- bare MgO (100) substrate, C atom (bonded to 2 H, O and C; one of 4 alike) of intact adsorbed Si(OEt)4, 0.71 nm⁻² coverage: r2SCAN ΔSCF on r2SCAN+rVV10 geometries (remark: not checked against measurements) ΔBE C 1s vs. C bonded to 2 H, O and C in Si(OEt)4(g) -1.02 eV, initial-state part of the C 1s shift (relative to C bonded to 2 H, O and C in gaseous Si(OEt)4) -0.03 eV, final-state (screening) part of the C 1s shift (relative to C bonded to 2 H, O and C in gaseous Si(OEt)4) -0.99 eV
- uncovered (110) face of tantalum, Si atom (in ClH2Si; bonded to 2 H and Cl, and to 3 Ta of the surface) of the adsorbed product of the step SiH2Cl2 → SiH2Cl* + Cl*, 0.81 nm⁻² coverage: r2SCAN ΔSCF on r2SCAN+rVV10 geometries (remark: not checked against measurements; the product may have lower forms) E_B(Si 2p3/2) + Φ(adsorbate-free surface) − E_B(Si 2p3/2, Si bonded to 2 H and 2 Cl in SiH2Cl2 gas) -3.88 eV, Si 2p3/2 initial-state CLS (vs. Si bonded to 2 H and 2 Cl in gas-phase SiH2Cl2, adsorbate-free surface work function added) -0.35 eV, final-state (screening) part of the Si 2p3/2 shift (relative to Si bonded to 2 H and 2 Cl in gaseous SiH2Cl2, after adding the adsorbate-free surface's work function) -3.53 eV
- Sn substituting for Zn near the a-Al2O3/a-InGaZn4O7 interface, z = 1.4 Å into a-InGaZn4O7 (z = 0 at interface 2), bonding neighbors: 4 O: TASK (remark: one site in one model; a metastable level in HSE06; the same calculation in HSE06 missed its lab check) +1/0 CTL referenced to the VBM of amorphous InGaZn4O7 1.10 eV
- tetragonal P42/nmc ZrO2 with Si and Sn substituting 3.12% and 3.12% of the cations, respectively, fully relaxed Zr30SiSnO64 supercell, one special quasi-random structure: HSE06 on r2SCAN+rVV10 geometries (remark: the same calculation in r2SCAN+rVV10 missed its lab check) energy difference from the polar Pca2_1 phase, E − E(Pca2_1) -12.1 meV per formula unit
- H* on Co-precovered, Al/Co-terminated CoAl(110) (17.6 Co*/nm²), surface cell area 0.91 nm²: optB88-vdW//rev-vdW-DF2 (remark: the same calculation in rev-vdW-DF2 missed its lab check on clean surfaces) E_form (ref. H2(g)) -0.59 eV, ΔE_ads relative to the clean surface (positive = weaker adsorption) 0.08 eV
- gaseous Te(NEtMe)2, name: bis(ethylmethylamido)tellurium: binary-encounter-Bethe (BEB) theory on G0W0 levels//ωB97X-D3(BJ) (remark: not checked against measurements) total electron ionization cross section at 8 eV 0.0801 Å², total electron ionization cross section at 10 eV 1.32 Å², total electron ionization cross section at 12 eV 2.74 Å², total electron ionization cross section at 15 eV 5.82 Å², total electron ionization cross section at 20 eV 12.2 Å², total electron ionization cross section at 30 eV 21.1 Å²
- niobium trialuminide in No. 139, cadmium diffusion via vacancies, Al-site species + V_Al pair, chemical-potential range cut off by elemental precipitation or spontaneous vacancies, stability against other compounds not imposed: PBEsol on r2SCAN geometries (remark: the same calculation in r2SCAN missed its lab check; diffusion in real samples may be far faster) activation energy of diffusion with equilibrium vacancies, Nb-rich 2.75 eV, activation energy of diffusion with equilibrium vacancies, Al-rich 3.31 eV
- gallium nitride, defect pair of a lithium dopant on a gallium site and a magnesium dopant on a gallium site, overall spin moment 1 μB when the defect charge is 0, 2 μB when it is -1, metastable arrangement when it is 0: HISS (remark: may be a broken-symmetry spin state; such values missed their lab check) spectral width of the emission at T = 0 K (e⁻ capture, initial q = 0) 0.48 eV
- amorphous SiO2 with 4.1 × 10¹⁴ OH groups/cm², reaction O-H* + O-Mg(OH)* → (O)2Mg* + H2O (condensation; following O-H* + MgCp2 → O-Mg(C5H5)* + CpH and then O-Mg(C5H5)* + H2O → O-Mg(OH)* + CpH; the grafted Mg is bonded to one O and two OH of the surface), 1.45 nm² supercell: HSE06-D3(BJ)//r2SCAN+rVV10 (remark: not checked against measurements; one patch of a glass that a learned potential made; the starting surface has a lower form) energy barrier 0.09 eV, reverse barrier height measured from the adsorbed product state 0.21 eV, overall kinetic barrier (largest E_later − E_earlier over all pairs of states, counting desorption) 1.05 eV
- a-InGaZnO (In:Ga:Zn = 3:2:1), O atom (neighbours Ga at 2.08 Å (which has 4 O), In at 2.09 Å (5 O), In at 2.14 Å (5 O), In at 2.50 Å (6 O); 2.47 Å from the defect) at an O vacancy (charge +2; the missing O was bonded to 1 In, 1 Ga and 1 Zn; nearest metals Ga at 2.2 Å, In at 2.5 Å, Zn at 2.6 Å, In at 3.1 Å and Ga at 3.5 Å): r2SCAN (remark: such values missed their lab check; a learned potential made the glass) ¹⁷O C_Q 3.80 MHz, EFG tensor asymmetry 0.32
- cubic yttrium oxide in No. 206, zirconium dopant on an yttrium site, 6-coordinate Y site, mean Y–O bond length 2.28 Å, spin-only moments 0 μB (charge +1) and 1 μB (charge 0), charge +1 in a higher-lying local minimum: DD-r2SCAN + one-dimensional multiphonon theory with HSE06 coupling (remark: from an extrapolated curve; near or past the s-wave limit, so it only shows fast capture; such values missed their lab check badly, and real capture can be far faster) electron trapping cross-section at 300 K, direct multiphonon mechanism, trap charge +1 before capture 4.4e-13 cm²
- amorphous form of ZrF4, reaction Zr* + 4 F* + 2 NH3(g) → Zr vacancy + ZrF4(NH3)2(g) at a top Zr atom (originally bonded to 6 F), 1.39 nm² surface cell: r2SCAN+rVV10 (remark: not checked against measurements; one site of one small amorphous model) ΔE_rxn per atom removed (overall reaction) 1.06 eV
- aqueous Si-O bond rupture in the Si(NH2)(OH)2-OSiH3 cluster model of Si oxynitride with H3PO4 and H3O⁺ as co-reactants, 3 extra explicit H2O, [preassociated etchant] = 1 M, associative mechanism: r2SCAN-D4/SMD//B3LYP-D4 (remark: this method missed its lab check) Gibbs free energy of the third intermediate (adduct) relative to the separated reactants at 25 °C -6.0 kJ mol⁻¹, G_rel of TS4 (Si-O scission, H transfer, T = 25 °C, isolated reactants as zero) 22.9 kJ mol⁻¹, G_rel of the 4th intermediate (adduct, 25 °C, separated reactants as reference) -35.4 kJ mol⁻¹, TS5 Gibbs free energy w.r.t. reactants at infinite separation (H transfer, 25 °C) -5.4 kJ mol⁻¹, Gibbs free energy of the fifth intermediate (adduct) relative to the separated reactants at 25 °C 5.8 kJ mol⁻¹, free-energy change at 25 °C on going from the separated reactants to the sixth transition state (cleavage of the Si-O bond) 9.8 kJ mol⁻¹
- Si on an Al site at the metastable structure of the coincident-site interface of θ-CuAl2(001) (Al termination) with WC-type TaN(0001) (N termination), areal solute density 1/1.08 nm⁻², commensurate 3:15 surface cells, θ = 15°, ε(TaN) = 0.1%, -3.7%: r2SCAN (remark: this method missed its lab check; an idealized interface, with no sites tried inside the TaN; the clean interface may be only metastable; a lower structure may exist; the fracture surfaces are metastable; a lower, rearranged form isn't counted; the conductor would break within itself first) Rice-Wang change in cleavage work per impurity atom (negative when embrittling), impurity left on the CuAl2 side of the cleaved interface -0.05 eV, ΔW_sep/A, solute on the CuAl2 fracture surface -0.01 J/m²
- initially clean m-HfO2(-111) carrying 3.1 added HF per nm², recoil ejection of HfF from the surface, whole HfF group kicked along the outward surface normal, 5 Hf–O bonds to the surface, group's Hf atom 2.23 Å below the topmost atom, 1.31 nm² cell, 0 K: r2SCAN ⟨d(Hf-O)⟩ to the surface before the kick 2.08 Å, intragroup Hf-F bond length before the kick 2.00 Å, group Bader charge q_Bader before recoil 1.87 e, Bader partial charge on the recoil hafnium atom before it is kicked 2.62 e, mean partial charge from Bader analysis on the oxygen attached to it before momentum transfer -1.31 e
- vertical heterostructure of one SnS2 monolayer on one polar α-In2Se3-type In2Te3 monolayer, 2×2 on √3×√3R30° cells, polar layer strained, change on switching the dipole from away from SnS2 to toward it: rev-vdW-DF2 (remark: not checked against measurements; rough, as the gap is nearly or fully closed; sensitive to the choice of valence shells) energy difference per unit area (final minus initial) -0.90 meV/Å²